TiSiS4 in P2; PBE; direction-averaged hole mass m_h (harmonic mean) 1.002 m0
ordered PbTi0.5Zr0.5O3 in P4/mmm, no. 123; LDA; direction-averaged hole mass m_h (harmonic mean) 0.413 m0
Li2GaAlO4 in C2/m; PBE (remark: doubtful); direction-averaged hole mass m_h (harmonic mean) 1.196 m0
ordered In0.4Ga0.2Al0.4P in R3m, no. 160, -1% biaxial strain parallel to (10-10); PBEsol; direction-averaged hole mass m_h (harmonic mean) 0.248 m0; energy relative to the unstrained structure 2.118 meV atom⁻¹; mean biaxial stress (tension positive) -1.530 GPa
LiAuO (lithium gold oxide) in Fddd, no. 70; r²SCAN; direction-averaged hole mass m_h (harmonic mean) 0.331 m0
ordered Ga0.2Al0.8Sb in R3m, no. 160, +0.75% biaxial strain parallel to (0001); LDA; direction-averaged hole mass m_h (harmonic mean) 0.149 m0; energy relative to the unstrained structure 1.236 meV atom⁻¹; mean biaxial stress (tension positive) 0.920 GPa
CdCaAsBr in Pmm2, no. 25, under 1 GPa pressure; LDA (remark: doubtful); direction-averaged hole mass m_h (harmonic mean) 1.810 m0
PbYAsI2 in P-6m2, no. 187; optB88-vdW; direction-averaged hole mass m_h (harmonic mean) 0.744 m0
Sn4SSeTe2 in Pm; LDA; direction-averaged hole mass m_h (harmonic mean) 0.164 m0
SnSi5C6 in P3m1, no. 156, -2.4% biaxial strain parallel to (10-10); PBEsol; direction-averaged hole mass m_h (harmonic mean) 0.621 m0; energy relative to the unstrained structure 20.80 meV atom⁻¹; mean biaxial stress (tension positive) -12.67 GPa
lutetium niobate (LuNbO4) in P-4m2, no. 115; PBE; direction-averaged hole mass m_h (harmonic mean) 1.492 m0
NaCuS (sodium copper sulfide) in P4/nmm, no. 129, +1% biaxial strain parallel to (001); WC; direction-averaged hole mass m_h (harmonic mean) 0.273 m0
HfZrO4 in Cmmm, +1% biaxial strain in the (001) plane; PBE; direction-averaged hole mass m_h (harmonic mean) 2.132 m0; energy relative to the unstrained structure 2.461 meV atom⁻¹; mean biaxial stress (tension positive) 3.308 GPa
ordered Hf0.5Zr0.5GeO4 in I-4m2, no. 119; PBE; direction-averaged hole mass m_h (harmonic mean) 2.314 m0
ordered Ba0.5Ca0.5ZrO3 in Amm2, no. 38, in the BaSrZr2O6 lattice; LDA (remark: doubtful); direction-averaged hole mass m_h (harmonic mean) 1.820 m0
cubic perovskite calcium hafnate; vdW-DF (remark: doubtful); direction-averaged hole mass m_h (harmonic mean) 1.329 m0
ordered Ge0.5Si0.5O2 in C2, no. 5, +1.5% biaxial strain parallel to (001); LDA (remark: doubtful); direction-averaged hole mass m_h (harmonic mean) 3.140 m0
SrPbTi2O6 (strontium lead titanium oxide) in P4/mmm, no. 123, +2.25% biaxial strain parallel to (001); PBEsol (remark: doubtful); direction-averaged hole mass m_h (harmonic mean) 1.715 m0
LaAgTa2O7 in I-4m2; r²SCAN+D3(BJ); direction-averaged hole mass m_h (harmonic mean) 2.354 m0
boron trioxide (B2O3) in R-3c, no. 167; GLLB-SC (remark: doubtful); direction-averaged hole mass m_h (harmonic mean) 1.942 m0
Al3As2Sb in Imm2, no. 44, shear strain of +3.38% between the [100] and [001] directions; PBE; direction-averaged hole mass m_h (harmonic mean) 0.205 m0; energy relative to the unstrained structure 4.091 meV atom⁻¹; stress in shear 1.524 GPa
Pb3ZrHf2O9 in P4mm; PBE; direction-averaged hole mass m_h (harmonic mean) 0.597 m0
LiScZr2O6 (lithium scandium zirconium oxide) in C2/m, no. 12; PBEsol; direction-averaged hole mass m_h (harmonic mean) 1.374 m0
ordered AlAs0.5Sb0.5 in P3m1, no. 156, +1% [0001] uniaxial strain; r²SCAN; direction-averaged hole mass m_h (harmonic mean) 0.245 m0